First-principles data

Formula & Space group & Theory & Density of states within about 0.2 eV of the Fermi energy [states/eV per atom] & Average electron speed at the Fermi level [10⁵ m/s] \\
\hline
Al3 Ti1 & #25 & LAK & 0.598 & 4.939 \\